Ti₁₉N₂₀ (No. 2) / DFT-r2SCAN / net moment: 0.00 μB/atom
YAgSn (F-43m) / DFT-r2SCAN / net moment: 0.00 μB/atom
Sr₄YBi₂AlO₁₂ (No. 2) / r2SCAN+rVV10 / net moment: 0.00 μB/atom
Y₅Ag₂ (No. 15) / DFT-r2SCAN / net moment: 0.00 μB/atom
TaMoN₂ (No. 194) / DFT-r2SCAN / net moment: 0.00 μB/atom
CuCdZnTe₃ (No. 164) / r2SCAN+rVV10 / net moment: 0.00 μB/atom
Nb₇In₂C₆ (No. 164) / DFT-r2SCAN / net moment: 0.00 μB/atom
BaLaTe₂ (No. 166) / r2SCAN+rVV10 / net moment: 0.00 μB/atom
Na₄P₂Se₆ (No. 1) / r2SCAN+rVV10 / net moment: 0.00 μB/atom
HfBeSi (No. 194) / DFT-r2SCAN / net moment: 0.00 μB/atom
Lu₁₆Pt₇Ge₈ (No. 6) / DFT-r2SCAN (remark: the magnetic order is undecided) / net moment: 0.03 μB/atom
LiSn₃ (No. 166) / DFT-r2SCAN / net moment: 0.00 μB/atom
Mn3TiN4 (Pm-3m) / DFT-r2SCAN / net moment: 0.43 μB/atom
Ca₂Mg(CN₂)₃ (No. 167) / r2SCAN+rVV10 / net moment: 0.00 μB/atom
RhTaVO₆ (No. 102) / r2SCAN+U / net moment: 0.00 μB/atom
Rb₂NaCa₄CuI₁₂ (No. 12) / DFT-r2SCAN / net moment: 0.00 μB/atom
BiBe₃₁InTe₃₁ (No. 160) / DFT-r2SCAN / net moment: 0.00 μB/atom
NiPd₃Cu₂In₂ (No. 12) / DFT-r2SCAN / net moment: 0.00 μB/atom
Mn₃O₂(TeO₃)₂ (No. 12) / r2SCAN+U+rVV10 (remark: the magnetic order is undecided) / net moment: 0.23 μB/atom
CaLuScZrS₆ (No. 5) / DFT-r2SCAN / net moment: 0.00 μB/atom
InAsSe₃ (No. 148) / r2SCAN+rVV10 / net moment: 0.00 μB/atom
Ta11Pd20Hg8 (Pmmn) / r2SCAN+rVV10 / net moment: 0.00 μB/atom
MgW₅O₁₆ (No. 7) / r2SCAN+U / net moment: 0.00 μB/atom
YHfN₂ (No. 123) / DFT-r2SCAN / net moment: 0.00 μB/atom